Simulation summary

bixbyite indium oxide, pair made of In-site Ti and O-site C, charge +2, spin 1/2, on the In site with 6 O at a mean 2.19 Å, about C1 symmetry, nucleus: In with 5 O at 2.16 to 2.20 Å and 1 C at 2.40 Å, 2.4 Å from the atom with the most spin / PBEsol on HSE06 geometries / quadrupolar coupling constant CQ of ¹¹⁵In 113 MHz / integrated spin magnetization in the atom's Voronoi volume 0.041 electrons